Tl2SeO3 (C2/m) was studied in r2SCAN+rVV10, where its rigidity modulus equals 6 GPa and its Young's modulus of elasticity equals 17 GPa. Within r2SCAN+rVV10, LiMo2S4F (P3m1) is found to have a rigidity modulus of 32 GPa and a Young's modulus of elasticity of 79 GPa. La2Pt2Zn (Immm) was studied in DFT-r2SCAN, where its rigidity modulus equals 28 GPa and its Young's modulus of elasticity equals 77 GPa. CoTaO4 (I41md) was studied in r2SCAN+U, where its rigidity modulus equals 104 GPa and its Young's modulus of elasticity equals 269 GPa. Within r2SCAN+rVV10, AlSbO3 (P-31c) is found to have a rigidity modulus of 35 GPa and a Young's modulus of elasticity of 86 GPa. Ti3Al2B4N3 (P-3m1) was studied in DFT-PBE, where its rigidity modulus equals 220 GPa and its Young's modulus of elasticity equals 512 GPa. EuBeGe (P63/mmc) was studied in DFT-r2SCAN, where its rigidity modulus equals 58 GPa and its Young's modulus of elasticity equals 133 GPa. Within DFT-r2SCAN, PdRhTe (Pnma) is found to have a rigidity modulus of 33 GPa and a Young's modulus of elasticity of 91 GPa. Within r2SCAN+rVV10, CaCd2ZnPo4 (I-42m) is found to have a rigidity modulus of 7.3 GPa and a Young's modulus of elasticity of 20.4 GPa. W2RuRhB2 (Amm2) was studied in DFT-r2SCAN, where its rigidity modulus equals 150 GPa and its Young's modulus of elasticity equals 388 GPa. Within DFT-r2SCAN, NiPt3Si2 (P-62m) is found to have a rigidity modulus of 51 GPa and a Young's modulus of elasticity of 142 GPa. NP-LaPtSn was studied in DFT-PBE, where its rigidity modulus equals 33 GPa and its Young's modulus of elasticity equals 88 GPa.